Computed values

Formula; Symmetry; System; Functional; Result
I4Li2Zn; Cmmm; -; DFT-r2SCAN; "lowest q = 0 optical phonon frequency ν_opt (minus sign if imaginary) 32.90 cm⁻¹; mean high-frequency relative permittivity 4.289; n_∞ (orientational average) 2.071"
CsKSe; P4/nmm; -; PET-OMAD-S (machine-learned potential); lowest q = 0 optical phonon frequency ν_opt (minus sign if imaginary) 40.54 cm⁻¹
CSi5; P3m1; (0001) plane strained biaxially by +1.6%; GFN1-xTB (tight binding); lowest q = 0 optical phonon frequency ν_opt (minus sign if imaginary) 89.14 cm⁻¹
Ca2AlNbO6; I4/m; -; optPBE-vdW; lowest q = 0 optical phonon frequency ν_opt (minus sign if imaginary) -102.1 cm⁻¹
L12 Pt3Ti; Pm-3m; P = 12 GPa; MEAM (force field); lowest q = 0 optical phonon frequency ν_opt (minus sign if imaginary) 138.9 cm⁻¹
Nb2PtTa2; Cm; -; SevenNet-l3i5 (machine-learned potential); lowest q = 0 optical phonon frequency ν_opt (minus sign if imaginary) 85.29 cm⁻¹
AsCuZn; Cmcm; -; r²SCAN+rVV10; lowest q = 0 optical phonon frequency ν_opt (minus sign if imaginary) 58.15 cm⁻¹
GaRuSr2; R3m; (0001) plane strained biaxially by +1.5%; PET-MAD-S 1.6 (machine-learned potential); lowest q = 0 optical phonon frequency ν_opt (minus sign if imaginary) 78.12 cm⁻¹